Calculated properties

Compound & Symmetry & Theory & Crystal density [g/cc] & Energy relative to the most stable decomposition products [meV per atom] & Cohesive energy of the solid [eV/atom] \\
\hline
In2SeS2 & I41md & r²SCAN+rVV10 & 4.10 & 70 & 3.50 \\
Ti2O(PO4)2 & C2/m & r2SCAN & 3.36 & -5 & 6.05 \\